Q: What does HSE06@PBE give for zinc-blende MgSe(110) (F-43m, No. 216) (8.4 Å film)?
A: The electron affinity is 3.22 eV.

Q: What does PBE+D3 give for the (11-20) surface of Ga2NAs (R3m) (5.5 Å film)?
A: The electron affinity is 4.58 eV.

Task: estimate the PBE+D3 result for tetragonal AlGa2P3(100) (I-4m2, No. 119) (3.9 Å film).
Answer: electron affinity 3.58 eV

Task: estimate the DFT (PBEsol) result for the (010) surface of α-V2O5 (Pmmn) (11.5 Å film).
Answer: electron affinity 5.49 eV
In experiments on V2O5 (Pmmn), the electron affinity is 6.46 eV.

Task: estimate the rev-vdW-DF2 result for a sheet of Ge2TeSe (Pmc21) (4 layers) (remark: doubtful).
Answer: electron affinity 3.83 eV

Task: estimate the PBEsol+D3 result for a freestanding sheet of rhombohedral BiSbTe3 (R3m, No. 160) (2 layers) (remark: doubtful).
Answer: electron affinity 4.50 eV

Q: What does DFT-LDA give for trigonal Sn3STe2(10-10) (P-3m1, No. 164) (15.0 Å film)?
A: The electron affinity is 4.39 eV.

Q: What does DFT (PBEsol) give for orthorhombic SiO2(010) (Pna21, No. 33) (7.1 Å film)?
A: The electron affinity is 4.35 eV.
When SiO2 (phase not stated) is measured, the electron affinity is 0.9 eV.

Task: estimate the DFT-LDA result for a film, in (010) orientation, of ZrO2 (about 8 Å thick, with Ti for the outermost Zr).
Answer: electron affinity 2.77 eV

Q: What does r2SCAN meta-GGA give for rhombohedral ordered In0.6Ga0.4P0.4As0.6(11-20) (R3m, No. 160) (6.2 Å film)?
A: The electron affinity is 4.57 eV.

Task: estimate the HSE06@PBE result for orthorhombic ordered Mg0.2Zn0.8S(100) (Imm2, No. 44) (7.6 Å film).
Answer: electron affinity 3.17 eV

Task: estimate the DFT (PBE) result for 3R-InCuO2(11-20) (6.7 Å film).
Answer: electron affinity 4.45 eV